Relaxed structures from a DFT study of interstitial Fe in B4C (Cm)

They can include metastable forms and reference structures, such as a clean host or a free molecule. Learned potentials proposed many of the starting structures, and made any amorphous part.

A periodic cell (B96C24Fe, charge -1, net moment 1 μB), relaxed in DD-RSH-CAM with forces of up to 0.11 eV/Å left:
121
Lattice="-4.8622 0 8.8409 -8.7521 -5.594 -0.0004 8.7521 -5.594 0.0004" pbc="T T T"
B 0.863 -9.737 0.511
B -3.471 -6.955 0.495
B 0.868 -7.045 0.513
B 5.25 -6.954 0.515
B -3.498 -4.235 0.514
B 0.821 -4.167 0.501
B 5.284 -4.234 0.496
B 0.825 -1.422 0.5
B -1.982 -9.287 1.337
B -1.983 -7.494 1.334
B 2.372 -6.537 1.347
B -6.32 -6.376 1.329
B 2.437 -4.814 1.328
B -6.38 -4.654 1.342
B -1.999 -3.7 1.334
B -2 -1.895 1.331
B -0.578 -10.263 1.423
B 3.811 -7.492 1.425
B -4.876 -7.356 1.411
B -0.577 -6.517 1.425
B -0.595 -4.712 1.424
B 3.876 -3.836 1.412
B -4.94 -3.696 1.427
Fe 2.14 -2.799 1.385
B -0.593 -0.881 1.426
B 0.929 -9.741 2.263
B -7.85 -6.972 2.289
B -3.405 -6.955 2.267
B 0.931 -7.04 2.263
B 5.324 -6.965 2.265
B -3.426 -4.221 2.263
B 0.899 -4.213 2.291
B 5.35 -4.233 2.267
B -2.537 -8.39 2.777
B -6.962 -5.555 2.793
B 1.789 -5.63 2.795
B -2.556 -2.795 2.784
B -4.339 -8.391 2.879
B -8.743 -5.566 2.908
B 0.009 -5.621 2.909
B -4.347 -2.797 2.899
C 1.078 -8.391 3.1
C -3.276 -5.589 3.097
C 5.479 -5.598 3.098
C 1.08 -2.795 3.136
B -4.644 -5.609 3.508
B 4.107 -5.57 3.497
B -0.27 -8.392 3.559
B -0.273 -2.8 3.553
C -1.606 -8.392 4.078
C -5.978 -5.587 4.055
C 2.776 -5.599 4.054
C -1.61 -2.797 4.074
B -6.796 -8.391 4.437
C -5.066 -8.387 4.38
B -11.173 -5.599 4.42
C -9.453 -5.579 4.392
B -2.421 -5.59 4.42
C -0.701 -5.605 4.393
B -6.796 -2.796 4.407
C -5.069 -2.795 4.386
B -1.556 -9.748 4.94
B -1.553 -7.033 4.938
B 2.832 -6.953 4.929
B -5.924 -6.948 4.928
B -5.919 -4.232 4.929
B -1.552 -4.156 4.944
B 2.83 -4.238 4.925
B -1.549 -1.438 4.941
B -4.416 -9.293 5.743
B -4.415 -7.492 5.741
B -2.992 -10.281 5.842
B -7.366 -7.477 5.85
B 1.383 -7.48 5.836
B -8.8 -6.492 5.755
B -2.992 -6.5 5.842
B -0.048 -6.498 5.754
B -8.8 -4.692 5.752
B -2.992 -4.681 5.849
B -0.047 -4.699 5.756
B -7.37 -3.704 5.837
B -4.416 -3.696 5.756
B -4.415 -1.901 5.753
B -2.992 -0.91 5.85
B 1.385 -3.706 5.851
B -1.48 -9.765 6.686
B -5.847 -6.966 6.677
B -1.48 -7.017 6.684
B 2.899 -6.967 6.677
B -5.854 -4.218 6.677
B -1.476 -4.154 6.693
B 2.906 -4.221 6.673
B -1.474 -1.441 6.689
B -4.971 -8.391 7.186
B -9.359 -5.595 7.198
B -0.607 -5.593 7.2
B -4.978 -2.795 7.196
B -6.755 -8.391 7.319
B -11.158 -5.594 7.316
B -2.406 -5.595 7.318
B -6.777 -2.797 7.31
C -1.348 -8.39 7.511
C -5.719 -5.597 7.501
C 3.033 -5.588 7.5
C -1.325 -2.795 7.491
B -2.695 -8.387 7.979
B -7.065 -5.582 7.972
B 1.688 -5.606 7.97
B -2.564 -2.796 8.301
C -4.038 -8.389 8.48
C -8.401 -5.583 8.481
C 0.353 -5.604 8.482
C -4.054 -2.795 8.457
B -4.867 -11.171 8.829
B -9.191 -8.392 8.8
C -7.46 -8.39 8.803
C -11.903 -5.561 8.796
B -4.863 -5.61 8.829
C -3.147 -5.626 8.799
B -9.231 -2.799 8.83
C -7.505 -2.796 8.806

A periodic cell (B96C24Fe, charge -2), relaxed in DD-RSH-CAM with forces of up to 0.22 eV/Å left:
121
Lattice="-4.8622 0 8.8409 -8.7521 -5.594 -0.0004 8.7521 -5.594 0.0004" pbc="T T T"
C -2.608 -8.393 0.005
B 4.021 -2.799 0.142
B 0.85 -9.739 0.513
B -3.508 -7.01 0.499
B 0.853 -7.041 0.515
B 5.252 -6.945 0.509
B -3.498 -4.243 0.508
B 5.247 -4.18 0.504
B 0.843 -4.106 0.506
B 0.847 -1.484 0.507
B -1.977 -9.274 1.324
B -1.981 -7.503 1.323
B -2.002 -3.696 1.313
B -2.002 -1.9 1.31
B -0.588 -10.282 1.414
B 3.812 -7.488 1.435
B 2.334 -6.567 1.356
B -0.589 -6.497 1.416
B -6.355 -6.352 1.379
B 2.396 -4.838 1.381
B -0.587 -4.685 1.421
B -6.418 -4.623 1.351
B -4.94 -3.697 1.436
B -0.585 -0.908 1.423
Fe 2.349 -2.805 1.47
B -4.882 -7.142 1.593
B 3.874 -4.058 1.613
B 0.9 -9.742 2.267
B 0.899 -7.039 2.268
B 5.339 -6.955 2.263
B -3.342 -6.921 2.288
B 5.42 -4.269 2.292
B -3.414 -4.229 2.262
B 0.911 -4.195 2.283
B 0.915 -1.396 2.284
B -2.535 -8.39 2.794
B 1.753 -5.637 2.822
B -6.996 -5.549 2.818
B -2.545 -2.796 2.773
B -4.38 -8.39 2.904
B -8.762 -5.575 2.909
B -0.011 -5.612 2.909
B -4.329 -2.795 2.895
C 1.06 -8.391 3.099
B -4.668 -5.824 3.146
C -3.227 -5.572 3.105
C 5.529 -5.613 3.106
B 4.081 -5.356 3.126
C 1.124 -2.794 3.129
B -0.239 -2.801 3.537
B -0.275 -8.393 3.593
C -5.922 -5.611 3.989
C 2.831 -5.574 3.988
C -1.609 -8.391 4.102
C -1.58 -2.796 4.061
C -5.056 -8.387 4.415
C -9.462 -5.589 4.401
B -2.438 -5.575 4.434
C -0.711 -5.597 4.402
B -6.771 -2.797 4.384
C -5.051 -2.795 4.362
B -2.439 -0.021 4.433
B -6.775 -8.39 4.453
B -1.559 -9.758 4.949
B -1.557 -7.023 4.949
B -5.91 -6.934 4.917
B 2.875 -6.923 4.871
B -5.877 -4.262 4.873
B 2.844 -4.253 4.914
B -1.543 -4.153 4.95
B -1.546 -1.441 4.949
B -8.792 -4.697 5.746
B -4.408 -3.698 5.734
B -4.407 -1.9 5.729
B -4.416 -9.295 5.763
B -7.362 -7.473 5.848
B -4.415 -7.488 5.76
B 1.404 -7.471 5.798
B -8.799 -6.496 5.76
B -0.039 -6.493 5.75
B -0.043 -4.694 5.761
B -7.35 -3.712 5.801
B -2.994 -10.287 5.853
B -2.994 -6.491 5.856
B -2.989 -4.674 5.854
B 1.391 -3.71 5.852
B -2.992 -0.914 5.856
B 2.906 -6.963 6.641
B -5.848 -4.222 6.643
B -1.474 -9.771 6.691
B -5.853 -6.959 6.681
B -1.473 -7.01 6.691
B 2.902 -4.228 6.679
B -1.476 -4.147 6.703
B -1.478 -1.444 6.7
B -4.99 -8.39 7.196
B -9.347 -5.601 7.201
B -0.594 -5.585 7.203
B -4.981 -2.795 7.153
B -6.784 -8.391 7.336
B -11.147 -5.598 7.323
B -2.393 -5.587 7.326
B -6.774 -2.795 7.274
C -1.357 -8.39 7.515
C -5.717 -5.582 7.505
C 3.035 -5.606 7.503
C -1.372 -2.793 7.493
B -2.709 -8.389 7.972
B -7.063 -5.595 7.987
B 1.691 -5.596 7.987
C -4.085 -2.794 8.424
B -2.579 -2.799 8.365
C -4.052 -8.389 8.484
C -8.402 -5.606 8.492
C 0.354 -5.581 8.494
C -11.884 -5.562 8.816
B -4.849 -5.586 8.828
C -3.13 -5.622 8.816
B -9.234 -2.798 8.832
C -7.507 -2.796 8.783
B -4.849 -0.008 8.828

A periodic cell (B96C24Fe, charge +4), relaxed in DD-RSH-CAM with forces of up to 0.14 eV/Å left:
121
Lattice="-4.8622 0 8.8409 -8.7521 -5.594 -0.0004 8.7521 -5.594 0.0004" pbc="T T T"
B -4.376 -2.797 0.009
B 0.787 -4.204 0.45
B 0.865 -9.731 0.525
B 0.869 -7.048 0.519
B 5.246 -6.954 0.54
B -3.459 -6.937 0.529
B 5.297 -4.254 0.529
B -3.504 -4.231 0.538
B 0.793 -1.382 0.455
Fe 2.113 -2.798 1.201
B -6.384 -6.39 1.317
B 2.371 -4.793 1.312
B -2.007 -3.692 1.348
B -2.008 -1.9 1.349
B -1.986 -9.283 1.361
B -1.987 -7.5 1.357
B 2.379 -6.534 1.361
B -6.375 -4.651 1.364
B -0.604 -4.698 1.437
B -0.602 -0.893 1.441
B -0.572 -10.267 1.454
B -4.84 -7.489 1.47
B 3.821 -7.486 1.454
B -0.57 -6.51 1.452
B -4.931 -3.698 1.453
B 3.917 -3.7 1.474
B 0.94 -9.746 2.298
B -7.867 -6.966 2.301
B 0.943 -7.03 2.291
B 5.33 -6.967 2.296
B -3.4 -6.946 2.321
B -3.419 -4.218 2.293
B 0.881 -4.214 2.298
B 5.357 -4.24 2.32
B -2.509 -8.388 2.827
B -6.938 -5.568 2.822
B 1.814 -5.613 2.819
B -2.537 -2.796 2.808
B -8.76 -5.554 2.941
B -0.008 -5.632 2.936
B -4.342 -2.797 2.937
B -4.283 -8.392 2.996
C 1.19 -2.793 3.027
C 1.081 -8.387 3.112
C -3.288 -5.582 3.122
C 5.465 -5.604 3.125
B -0.231 -2.797 3.43
B -0.25 -8.387 3.636
B -4.628 -5.561 3.621
B 4.122 -5.628 3.619
C -1.597 -8.389 4.119
C -5.985 -5.593 4.087
C 2.765 -5.593 4.085
C -1.528 -2.795 4.069
B -6.771 -8.393 4.423
C -5.052 -8.392 4.426
C -9.454 -5.592 4.426
B -2.42 -5.582 4.437
C -0.702 -5.588 4.423
B -6.801 -2.797 4.431
C -5.077 -2.794 4.415
B -2.421 -0.012 4.439
B -1.536 -4.148 4.946
B -1.533 -1.446 4.945
B -1.564 -9.755 4.973
B -1.56 -7.027 4.968
B 2.808 -6.952 4.956
B -5.928 -6.947 4.953
B -5.941 -4.234 4.954
B 2.831 -4.241 4.951
B -4.419 -9.297 5.781
B -7.379 -7.484 5.846
B -4.421 -7.487 5.777
B -8.793 -6.497 5.781
B -0.052 -6.492 5.79
B -8.804 -4.699 5.791
B -0.042 -4.692 5.779
B -4.438 -3.699 5.773
B 1.376 -3.709 5.848
B -4.44 -1.895 5.771
B -3.003 -10.285 5.87
B 1.365 -7.482 5.865
B -3.002 -6.496 5.869
B -3 -4.663 5.865
B -7.385 -3.708 5.864
B -3 -0.932 5.869
B -1.484 -9.759 6.713
B -5.863 -6.971 6.694
B -1.483 -7.021 6.708
B 2.876 -6.957 6.705
B -5.875 -4.23 6.701
B -1.488 -4.172 6.714
B 2.894 -4.219 6.693
B -1.488 -1.421 6.713
B -4.985 -8.392 7.217
B -9.372 -5.591 7.24
B -0.619 -5.595 7.237
B -5.039 -2.798 7.207
B -6.772 -8.393 7.323
B -11.163 -5.579 7.336
B -2.41 -5.61 7.331
B -6.808 -2.8 7.343
C -1.347 -8.39 7.533
C -5.745 -5.601 7.514
C 3.01 -5.587 7.518
C -1.297 -2.8 7.563
B -2.718 -2.776 7.65
B -2.7 -8.39 7.973
B -7.097 -5.579 7.977
B 1.656 -5.61 7.975
C -4.037 -8.392 8.508
C -8.424 -5.59 8.523
C 0.328 -5.597 8.521
C -3.981 -2.787 8.478
B -4.915 -11.134 8.839
B -9.154 -8.393 8.831
C -7.471 -8.39 8.825
C -11.9 -5.555 8.807
B -4.911 -5.644 8.831
C -3.151 -5.626 8.8
C -7.515 -2.795 8.831

A periodic cell (B96C24Fe, charge +4, net moment 4 μB), relaxed in DD-RSH-CAM with forces of up to 0.10 eV/Å left:
121
Lattice="-4.8622 0 8.8409 -8.7521 -5.594 -0.0004 8.7521 -5.594 0.0004" pbc="T T T"
B -4.368 -2.796 0.011
B 0.87 -9.724 0.527
B 0.87 -7.06 0.524
B 5.251 -6.953 0.537
B -3.444 -6.936 0.516
B -3.5 -4.231 0.539
B 0.819 -4.24 0.478
B 5.31 -4.246 0.515
B 0.821 -1.357 0.479
B -1.972 -7.5 1.35
B -6.359 -6.347 1.334
B 2.393 -4.844 1.331
Fe 2.143 -2.796 1.33
B -0.569 -10.253 1.443
B -1.973 -9.282 1.351
B 3.822 -7.491 1.447
B -4.827 -7.409 1.442
B 2.377 -6.567 1.368
B -0.57 -6.525 1.443
B -0.604 -4.715 1.43
B -6.373 -4.624 1.365
B 3.927 -3.774 1.442
B -4.93 -3.691 1.45
B -2 -3.696 1.354
B -2 -1.897 1.351
B -0.604 -0.875 1.435
B -3.381 -9.83 2.295
B 0.935 -9.735 2.29
B 0.934 -7.045 2.288
B 5.328 -6.964 2.289
B -7.868 -6.937 2.303
B -3.381 -6.949 2.3
B -3.424 -4.217 2.288
B 0.881 -4.249 2.3
B -2.523 -8.389 2.808
B 1.813 -5.641 2.817
B -6.938 -5.545 2.819
B -2.55 -2.793 2.803
B -4.303 -8.393 2.946
B -8.753 -5.551 2.929
B -0.003 -5.629 2.926
B -4.345 -2.796 2.926
C 1.068 -8.391 3.123
C -3.29 -5.585 3.114
C 5.463 -5.593 3.115
C 1.079 -2.799 3.095
B -0.271 -8.385 3.614
B -4.636 -5.567 3.593
B 4.116 -5.628 3.592
B -0.291 -2.789 3.551
C -1.615 -8.385 4.108
C -5.987 -5.59 4.085
C 2.765 -5.605 4.085
C -1.607 -2.79 4.099
B -2.432 -11.183 4.43
B -6.795 -8.398 4.429
C -5.071 -8.395 4.395
C -9.467 -5.578 4.409
B -2.429 -5.585 4.427
C -0.714 -5.595 4.407
B -6.804 -2.805 4.427
C -5.08 -2.801 4.403
B 2.813 -6.954 4.949
B -5.934 -6.945 4.938
B 2.823 -4.248 4.941
B -1.553 -1.435 4.949
B -1.564 -9.743 4.965
B -1.566 -7.036 4.957
B -5.934 -4.239 4.955
B -1.551 -4.153 4.952
B -4.436 -9.298 5.765
B -4.422 -7.517 5.755
B -8.794 -6.466 5.765
B -0.05 -6.47 5.775
B -8.817 -4.691 5.778
B -0.061 -4.696 5.768
B -4.446 -3.702 5.774
B -4.431 -1.922 5.764
B -2.994 -10.281 5.876
B -7.38 -7.497 5.854
B 1.373 -7.5 5.871
B -3.003 -6.48 5.876
B -2.994 -4.678 5.873
B -7.369 -3.701 5.873
B 1.384 -3.702 5.86
B -3.002 -0.898 5.88
B -1.484 -9.751 6.712
B -5.856 -6.966 6.696
B -1.478 -7.025 6.718
B 2.89 -6.957 6.713
B -5.868 -4.233 6.706
B -1.484 -4.167 6.707
B 2.89 -4.226 6.689
B -1.475 -1.417 6.713
B -4.984 -8.399 7.214
B -9.363 -5.582 7.238
B -0.613 -5.588 7.24
B -5.016 -2.803 7.223
B -6.768 -8.396 7.333
B -11.156 -5.574 7.349
B -2.405 -5.604 7.349
B -6.794 -2.801 7.357
C -1.341 -8.384 7.533
C -5.73 -5.611 7.511
C 3.024 -5.589 7.514
C -1.3 -2.788 7.533
B -2.712 -2.795 7.723
B -2.693 -8.39 7.986
B -7.079 -5.574 7.98
B 1.674 -5.614 7.981
C -4.039 -8.393 8.495
C -8.41 -5.58 8.512
C 0.342 -5.598 8.511
C -3.996 -2.797 8.478
B -4.893 -11.139 8.834
B -9.179 -8.389 8.827
C -7.473 -8.39 8.823
B -4.893 -5.647 8.831
C -3.146 -5.641 8.814
C -11.898 -5.54 8.816
C -7.508 -2.798 8.835

A periodic cell (B96C24Fe, charge -4), relaxed in DD-RSH-CAM with forces of up to 0.18 eV/Å left:
121
Lattice="-4.8622 0 8.8409 -8.7521 -5.594 -0.0004 8.7521 -5.594 0.0004" pbc="T T T"
C -2.71 -8.388 0.006
B -4.386 -2.8 0.007
B 4.103 -2.801 0.16
B 0.831 -9.744 0.517
B -3.482 -6.97 0.543
B 0.84 -7.035 0.517
B 5.234 -6.951 0.52
B -3.509 -4.238 0.52
B 5.278 -4.219 0.542
B 0.804 -4.117 0.506
B 0.785 -1.452 0.492
B -1.979 -9.278 1.339
B -1.982 -7.497 1.341
B -6.446 -6.383 1.326
B 2.339 -4.817 1.346
B -6.431 -4.641 1.349
B -2.014 -3.694 1.317
B -2.019 -1.897 1.311
B -0.608 -10.269 1.413
B 3.795 -7.489 1.442
B 2.325 -6.554 1.357
B -0.603 -6.504 1.416
B -0.604 -4.688 1.418
B -4.956 -3.706 1.443
B -0.615 -0.893 1.419
Fe 2.571 -2.809 1.543
B -4.878 -6.988 1.65
B 3.891 -4.19 1.651
B 0.912 -1.391 2.249
B -3.31 -9.88 2.323
B 0.893 -9.75 2.269
B 0.895 -7.031 2.27
B -3.314 -6.904 2.324
B 5.334 -6.948 2.277
B -3.413 -4.242 2.277
B 0.919 -4.195 2.26
B -2.515 -8.392 2.792
B -7.008 -5.556 2.815
B 1.747 -5.633 2.824
B -2.551 -2.796 2.776
B -4.361 -8.386 2.918
B -8.775 -5.572 2.911
B -0.017 -5.613 2.915
B -4.34 -2.799 2.895
B -4.675 -5.879 3.043
C 1.062 -8.391 3.094
C -3.205 -5.559 3.124
C 5.547 -5.629 3.125
B 4.079 -5.316 3.05
C 1.122 -2.789 3.091
B -0.23 -2.805 3.529
B -0.272 -8.398 3.587
C -5.91 -5.623 3.976
C 2.844 -5.568 3.982
C -1.598 -8.392 4.117
C -1.572 -2.797 4.064
B -6.785 -8.384 4.433
C -5.05 -8.385 4.427
C -9.468 -5.588 4.416
B -2.444 -5.567 4.449
C -0.709 -5.595 4.419
B -6.775 -2.8 4.388
C -5.056 -2.795 4.366
B -2.446 -0.031 4.449
B -5.922 -6.93 4.912
B 2.873 -6.916 4.869
B -5.875 -4.276 4.868
B 2.831 -4.251 4.912
B -1.569 -9.76 4.964
B -1.559 -7.02 4.959
B -1.546 -4.149 4.966
B -1.544 -1.445 4.964
B -4.413 -3.697 5.74
B -4.414 -1.901 5.736
B -4.44 -9.295 5.774
B -7.379 -7.477 5.843
B -4.436 -7.489 5.776
B 1.402 -7.474 5.805
B -8.809 -6.495 5.777
B -0.044 -6.489 5.768
B -8.803 -4.697 5.763
B -0.055 -4.692 5.777
B -7.352 -3.714 5.807
B 1.375 -3.707 5.836
B -3.011 -10.291 5.861
B -3.004 -6.492 5.864
B -2.994 -4.671 5.863
B -2.995 -0.922 5.868
B 2.902 -6.964 6.647
B -5.848 -4.222 6.646
B -1.493 -9.772 6.705
B -5.882 -6.962 6.685
B -1.484 -7.008 6.702
B 2.864 -4.223 6.683
B -1.49 -4.138 6.727
B -1.487 -1.453 6.724
B -5.024 -8.39 7.21
B -9.365 -5.601 7.22
B -0.609 -5.582 7.221
B -4.966 -2.795 7.169
B -6.837 -8.396 7.334
B -11.17 -5.606 7.331
B -2.413 -5.583 7.332
B -6.771 -2.797 7.278
C -1.375 -8.389 7.53
C -5.746 -5.583 7.499
C 2.994 -5.6 7.495
C -1.383 -2.793 7.537
B -2.724 -8.39 8.008
B -7.071 -5.608 8.039
B 1.68 -5.571 8.057
C -4.076 -8.39 8.489
C -8.418 -5.589 8.501
C 0.33 -5.6 8.507
C -4.076 -2.789 8.453
B -2.554 -2.794 8.492
C -11.927 -5.574 8.808
B -4.887 -5.592 8.831
C -3.163 -5.609 8.812
B 3.846 -5.589 8.827
C -7.509 -2.797 8.791

A periodic cell (B96C24Fe, charge -4), relaxed in DD-RSH-CAM with forces of up to 0.20 eV/Å left:
121
Lattice="-4.8622 0 8.8409 -8.7521 -5.594 -0.0004 8.7521 -5.594 0.0004" pbc="T T T"
C -2.736 -8.388 0
B 4.361 -8.39 0.017
B 4.261 -2.797 0.078
B 0.836 -9.742 0.51
B 0.842 -7.038 0.512
B 5.236 -6.955 0.528
B -3.51 -4.228 0.526
B 0.769 -4.148 0.502
B 0.768 -1.429 0.491
B -3.473 -6.934 0.562
B 5.282 -4.254 0.567
B -1.969 -9.272 1.337
B -1.97 -7.506 1.336
B -6.465 -6.393 1.32
B 2.294 -4.797 1.325
B -6.43 -4.644 1.348
B -2.017 -3.697 1.324
B -2.019 -1.893 1.319
B -0.602 -10.256 1.409
B -0.601 -6.521 1.415
B 2.322 -6.547 1.355
B -0.623 -4.709 1.419
B -0.625 -0.877 1.417
B 3.794 -7.481 1.454
B -4.955 -3.707 1.453
Fe 2.665 -2.808 1.51
B -4.847 -6.947 1.684
B 3.91 -4.247 1.695
B 0.901 -1.381 2.246
B -3.27 -9.884 2.333
B 0.897 -9.746 2.266
B 0.899 -7.035 2.267
B -3.278 -6.894 2.329
B 5.336 -6.948 2.288
B -3.414 -4.237 2.285
B 0.896 -4.21 2.256
B -2.512 -8.39 2.788
B -7.009 -5.55 2.815
B 1.745 -5.637 2.82
B -2.546 -2.797 2.779
B -4.373 -8.394 2.895
B -8.778 -5.571 2.91
B -0.023 -5.617 2.917
B -4.34 -2.797 2.906
B -4.676 -5.861 3.044
B 4.079 -5.332 3.045
C 1.067 -8.39 3.093
C -3.198 -5.554 3.129
C 5.559 -5.631 3.131
C 1.096 -2.792 3.075
B -0.284 -8.392 3.543
B -0.241 -2.806 3.561
C -5.915 -5.613 3.979
C 2.838 -5.579 3.983
C -1.596 -8.392 4.115
C -1.583 -2.796 4.08
B -6.792 -8.389 4.417
C -5.056 -8.39 4.412
C -9.466 -5.583 4.419
C -0.716 -5.602 4.42
B -6.779 -2.797 4.393
C -5.056 -2.793 4.378
B -2.448 -5.566 4.455
B -2.443 -0.031 4.454
B -5.925 -6.931 4.898
B 2.868 -6.917 4.877
B -5.88 -4.269 4.872
B 2.828 -4.257 4.902
B -1.565 -9.755 4.963
B -1.561 -7.024 4.959
B -1.55 -4.154 4.971
B -1.545 -1.44 4.97
B -4.416 -1.901 5.75
B -4.445 -9.295 5.769
B -7.382 -7.477 5.829
B -4.442 -7.49 5.767
B 1.399 -7.475 5.812
B -8.809 -6.49 5.777
B -0.047 -6.494 5.771
B -8.801 -4.694 5.768
B -0.056 -4.699 5.774
B -7.354 -3.711 5.81
B -4.416 -3.697 5.751
B 1.369 -3.709 5.829
B -3.01 -10.287 5.861
B -3.009 -6.494 5.865
B -2.997 -4.671 5.87
B -2.997 -0.92 5.872
B -1.493 -9.769 6.706
B -5.889 -6.963 6.674
B -1.488 -7.011 6.704
B 2.899 -6.966 6.656
B -5.853 -4.223 6.651
B 2.86 -4.222 6.676
B -1.486 -4.144 6.726
B -1.484 -1.446 6.723
B -5.031 -8.389 7.203
B -9.367 -5.596 7.223
B -0.612 -5.588 7.223
B -4.963 -2.798 7.185
B -6.843 -8.392 7.322
B -11.172 -5.602 7.332
B -2.418 -5.584 7.334
B -6.774 -2.798 7.287
C -1.376 -8.389 7.536
C -5.756 -5.591 7.494
C 2.988 -5.594 7.492
C -1.361 -2.792 7.527
B -2.729 -8.391 7.992
B -7.078 -5.599 8.04
B 1.674 -5.585 8.057
C -4.078 -8.389 8.48
C -8.423 -5.571 8.505
C 0.325 -5.613 8.508
C -4.071 -2.794 8.483
B -2.538 -2.794 8.467
C -11.923 -5.564 8.809
B -4.908 -5.605 8.83
C -3.173 -5.618 8.81
B 3.835 -5.581 8.826
C -7.513 -2.793 8.8

A periodic cell (B96C24Fe, charge -3, net moment 1 μB), relaxed in DD-RSH-CAM with forces of up to 0.22 eV/Å left:
121
Lattice="-4.8622 0 8.8409 -8.7521 -5.594 -0.0004 8.7521 -5.594 0.0004" pbc="T T T"
B 4.372 -8.39 0.001
B 4.191 -2.799 0.123
B 0.843 -9.738 0.509
B -3.463 -6.962 0.53
B 0.848 -7.041 0.509
B 5.249 -6.954 0.515
B -3.502 -4.233 0.514
B 5.288 -4.227 0.532
B 0.803 -4.133 0.504
B 0.805 -1.457 0.503
B -1.967 -9.279 1.33
B -1.966 -7.502 1.329
B -6.401 -6.363 1.343
B 2.354 -4.825 1.339
B -6.428 -4.628 1.349
B -2.008 -3.697 1.314
B -2.007 -1.899 1.31
B -0.592 -10.268 1.41
B 3.804 -7.483 1.441
B 2.325 -6.561 1.353
B -0.592 -6.509 1.413
B -0.603 -4.699 1.414
B -4.948 -3.701 1.442
B -0.605 -0.89 1.415
Fe 2.48 -2.796 1.501
B -4.84 -7.002 1.644
B 3.912 -4.18 1.648
B -3.285 -9.881 2.311
B 0.897 -9.742 2.264
B 0.899 -7.037 2.264
B -3.287 -6.902 2.311
B 5.34 -6.95 2.272
B -3.411 -4.236 2.27
B 0.899 -4.206 2.27
B 0.901 -1.384 2.268
B -2.509 -8.392 2.779
B 1.756 -5.642 2.818
B -6.998 -5.543 2.817
B -2.547 -2.797 2.775
B -4.416 -8.391 2.867
B -8.763 -5.576 2.912
B -0.01 -5.611 2.914
B -4.333 -2.796 2.896
B -4.658 -5.857 3.035
B 4.093 -5.33 3.038
C 1.065 -8.389 3.092
C -3.194 -5.562 3.116
C 5.56 -5.623 3.118
C 1.099 -2.795 3.105
B -0.276 -8.393 3.568
B -0.249 -2.8 3.553
C -5.9 -5.613 3.965
C 2.852 -5.575 3.969
C -1.6 -8.393 4.108
C -1.588 -2.796 4.074
B -6.786 -8.39 4.431
C -5.06 -8.388 4.399
C -9.46 -5.591 4.414
B -2.437 -5.568 4.445
C -0.707 -5.596 4.413
B -6.769 -2.797 4.383
C -5.047 -2.795 4.365
B -2.437 -0.03 4.445
B -5.913 -6.931 4.893
B 2.881 -6.919 4.864
B -5.867 -4.269 4.862
B 2.841 -4.255 4.895
B -1.558 -9.758 4.954
B -1.554 -7.024 4.952
B -1.544 -4.152 4.965
B -1.543 -1.444 4.967
B -4.407 -3.698 5.741
B -4.407 -1.901 5.737
B -4.429 -9.295 5.756
B -7.368 -7.474 5.833
B -4.428 -7.49 5.752
B 1.407 -7.472 5.799
B -8.8 -6.494 5.773
B -0.038 -6.493 5.758
B -8.793 -4.696 5.755
B -0.046 -4.695 5.77
B -7.345 -3.715 5.799
B 1.384 -3.711 5.835
B -3 -10.288 5.854
B -2.998 -6.495 5.856
B -2.988 -4.674 5.864
B -2.99 -0.918 5.868
B 2.908 -6.964 6.641
B -5.845 -4.225 6.64
B -1.48 -9.769 6.694
B -5.869 -6.961 6.668
B -1.476 -7.012 6.694
B 2.884 -4.226 6.669
B -1.477 -4.148 6.723
B -1.476 -1.444 6.723
B -5.009 -8.389 7.191
B -9.354 -5.595 7.214
B -0.599 -5.589 7.213
B -4.974 -2.797 7.165
B -6.812 -8.392 7.321
B -11.159 -5.595 7.327
B -2.405 -5.592 7.329
B -6.77 -2.798 7.273
C -1.366 -8.391 7.523
C -5.733 -5.588 7.493
C 3.019 -5.6 7.492
C -1.362 -2.794 7.536
B -2.72 -8.391 7.976
B -7.065 -5.592 8.013
B 1.69 -5.6 8.014
B -2.573 -2.796 8.404
C -4.066 -8.389 8.478
C -8.407 -5.581 8.495
C 0.349 -5.604 8.496
C -4.08 -2.796 8.453
C -7.539 -8.39 8.835
C -11.905 -5.558 8.808
B -4.876 -5.595 8.824
C -3.153 -5.625 8.807
B 3.875 -5.592 8.823
C -7.508 -2.795 8.786
